| Crystal | Symmetry | Method | Computed electronic band gap [eV] |
|---|---|---|---|
| BaSr2In3Sn3H3 | R3 | DFT-PBEsol | 0.44 |